r2SCAN predicts that the inner-shell 1s electrons of O atoms in cubic double perovskite barium yttrium niobate (reference: IrO2, in space group 136) has a binding energy from the valence band top of 527.55 eV, a binding energy shift of -2.45 eV, an initial state part of the shift of -3.80 eV and a screening part of the shift of 1.35 eV.

HSE06 gives the O 1s core level of WO3 (P4/nmm) a binding energy from the valence band top of 527.09 eV.

r2SCAN gives the inner-shell 2p electrons of Ga atoms in tetragonal digallium pentatelluride (Ga2Te5) (I4/m) (reference: gallium, in space group 64) a binding energy from the valence band top of 1116.63 eV, a binding energy shift of 0.23 eV, an initial state part of the shift of -0.28 eV and a screening part of the shift of 0.51 eV.

HSE06 gives the Hg 4f7/2 core level of HgCdO2 (C2/m) a binding energy from the valence band top of 98.37 eV.